Calculated properties

Formula; Space group; Functional; Remark; Highest-frequency Γ mode without LO–TO splitting [1/cm]
OsP4; C2221, orthorhombic; PBEsol; without LO-TO splitting; 536